DFT results

## PtSiS, (100) thin film, roughly 9 Å in thickness, outermost S sites occupied by O
DFT-PBEsol results
E_vac − E_VBM: 5.27 eV

## (11-20) Na2AgAuTe2 surface (P-6m2, No. 187), 4.7 Å thick
DFT-HSE06 results
calculated minimum direct band gap: 2.310 eV

## SnS2 (I41/amd, No. 141), Ru-on-Sn substitution, 1-in-8 replacement
PET-OMat-S+D3(BJ) (machine-learned potential) results
substitution energy E_sub: 0.78 eV

## (110) Ti13Ni2 surface (P-1, No. 2), 8.3 Å thick
vdW-DF2 results
remark: doubtful: it includes the strain energy of another functional's geometry
surface energy γ: 1.75 J m⁻²

## (110) V5WRu4 surface (P4/mmm, No. 123), 4.2 Å thick
BEEF-vdW results
remark: doubtful: it includes the strain energy of another functional's geometry
surface energy γ: 2.54 J m⁻²

## Hg3Se2Te (Cc), (010) surface, 6.7 Å film
DFT (LDA) results
E_vac − E_VBM: 5.36 eV

## KMnCO3F (P-6c2, No. 188), neutral O vacancy, 42-site supercell, all Δμ = 0 relative to the elemental phases
DFT-PBEsol results
remark: not the ground state
E_form: 4.39 eV

## In5Ga2AsSb6 (Cm, No. 8)
PET-OMat-S (machine-learned potential) results
bulk modulus K: 39 GPa

## Fe3Co3Ni (I4mm)
DFT-PBEsol results
c13: 168.0 GPa
c33: 293.3 GPa
c44: 114.2 GPa
largest atomic spin magnetic moment: 2.516 Bohr magnetons
isotropic Poisson ratio (VRH): 0.334
longitudinal acoustic velocity (polycrystalline average): 5.922 km s⁻¹

## (11-20) Ta3C2 surface (R-3m, No. 166), 10.9 Å thick
DFT-HSE06 results
DOS within ~0.2 eV of E_F: 0.403 states/eV per atom

## PuOF (P4/nmm), Cl substituting for O, 1 in 8
DFT-HSE06 results
net spin magnetic moment per cell: 41 Bohr magnetons
largest atomic spin magnetic moment: 5.139 Bohr magnetons

## Sn4GeSi9 (Cm, No. 8), neutral O in an interstitial position, 42-site supercell, all Δμ = 0 relative to the elemental phases
DFT-HSE06 results
remark: doubtful: it includes the strain energy of another functional's geometry
E_form: -2.62 eV

## GaSBr (Pmn21, No. 31), Al-on-Ga substitution, 1-in-8 replacement
r2SCAN+D3(BJ) results
substitution energy E_sub: -1.10 eV

## rhombohedral perovskite LaAlO3, Ta-on-Al substitution, 1-in-8 replacement
DFT-HSE06 results
calculated maximum bandgap in the neighbourhood of the Fermi energy: 4.186 eV
calculated energy gap between occupied and unoccupied states: 0.811 eV
net spin magnetic moment per cell: 2 Bohr magnetons
experimental value: undoped LaAlO3 (perovskite, R-3c): band gap 5.6 eV

## Na2PtI6 (R-3, No. 148)
HLE17 results
electron band mass: 1.63 mₑ

## Hf2Sn (I4/mmm), (001) surface, 19.2 Å film
r2SCAN+rVV10 results
DOS within ~0.2 eV of E_F: 0.986 states/eV per atom

## ordered CdS0.75Te0.25 (Pm, No. 6), neutral S-on-Te antisite defect, supercell size: 32 atoms
DFT-HSE06 results
calculated maximum bandgap in the neighbourhood of the Fermi energy: 1.471 eV
calculated energy gap between occupied and unoccupied states: 1.471 eV

## Ag4Cu4PO5 (P2/c), middle pair
SevenNet-l3i5 (machine-learned potential) results
pair binding energy (negative = bound): -0.247 eV

## HfNbNiSi2 (C2/m), neutral Hf interstitial, 30-atom cell
DFT-r2SCAN results
DOS within ~0.4 eV of E_F: 0.423 states/eV per atom

## Mn2FeInN (P4/mmm, No. 123), neutral Fe-on-In antisite defect, supercell size: 30 atoms
DFT-r2SCAN results
average outward movement of the atoms coordinating the defect site: -0.076 Å
maximum atomic displacement in the host lattice: 0.119 Å

## Zr3Pd3GeSi2 (Imm2, No. 44)
optPBE-vdW results
strong optical absorption onset E_onset at 10 μm⁻¹: 1.491 eV
reflectivity at 589 nm: 52.54 %
real part of the complex refractive index at 589 nm: 5.273
k at 589 nm: 2.256
real part of the complex refractive index at 193 nm: 1.590
k at 193 nm: 2.986

## (110) HfRhPdSn surface (F-43m, No. 216), 6.9 Å thick
DFT-HSE06 results
calculated VBM–CBM gap: 0.00 eV

## La5P4S (C2/m), B substituting for P (site 1 of 2), 1 in 12
DFT-HSE06 results
substitution energy E_sub: 4.67 eV

## Sr3Cu2Ge3 (Cmcm, No. 63)
DFT-PBEsol results
min. optical phonon freq. at Γ (imag. as negative): 45.80 1/cm